Computed values

Compound	Symmetry	System	expt.	Functional	Result
BaB2ZrO6	R-3	-	-	r2SCAN meta-GGA	directional harmonic mean hole mass ⟨1/mh*⟩⁻¹ 2.946 m0
FePt	Pm-3m	on the lattice of FeCo	unstrained FePt (L1_0, P4/mmm): saturation moment per atom = 1.7 μB (approximate value, magnetometry)	GGA-PBEsol	total magnetic moment per atom 1.19 μB/atom